Calculated properties

Q: What does r2SCAN+D3(BJ) give for hexagonal BCl$_3$ (boron(III) chloride) (P6$_3$/m) (external pressure of 4 GPa) (remark: without LO-TO splitting)?
A: The ω$_{max}$(Γ) is 941 1/cm.

Q: What does r2SCAN give for TiLi (P4/nmm) (remark: doubtful)?
A: The cell length c is 9.331 angstrom and the ⟨d$_{NN}$⟩ (Li site, 12-fold coordination) is 3.067 angstrom.

Task: estimate the r2SCAN result for Ga4BP5 (I-4m2).
Answer: minimum optical phonon frequency ω$_{min}$ at the Γ point (imaginary modes negative) 86.00 1/cm, mean κ$_{lat}$ (T = 300 K) 33.74 W/(m·K), κ$_L$ (⊥ c, 300 K) 37.04 W/(m·K) and isotropic average of the lattice thermal conductivity tensor at 300 K in the absence of isotopic disorder 35.51 W/(m·K)

Q: What does LDA give for tetragonal CuMg (P4/mmm) (using the MgNi cell parameters)?
A: The density of states N(E) averaged over approximately E$_F$ ± 0.2 eV is 0.270 states/eV per atom and the Fermi velocity averaged over the Fermi surface is 11.76 10⁵ m/s.